| Formula | Space group | Case | Functional | DOS within ~0.4 eV of EF [states/eV per atom] |
|---|---|---|---|---|
| Mo3ReS5Se3 | Cm | neutral S vacancy (V_S) (site 5 of 5), 24-atom simulation cell | vdW-DF2 | 0.390 |